First-principles data

amorphous indium gallium oxide with an atomic In:Ga ratio of 2:1, Ga atom (with a share of the trapped electrons; neighbours O at 1.91, 2.01, 2.09 and 2.29 Å; nearest metal Ga at 2.92 Å; 1.55 Å from the defect) at an O vacancy (charge 0; the missing O was bonded to 2 In and 2 Ga; nearest metals Ga at 1.6 Å, In at 2.1 Å, Ga at 2.2 Å, In at 2.4 Å and Ga at 3.4 Å)
functional: HSE06 on r2SCAN geometries
remark: such values missed their lab check; a learned potential made the glass; the structure isn't a minimum in HSE06
quadrupole coupling C_Q of ⁷¹Ga: 21.2 MHz
field-gradient asymmetry η: 0.73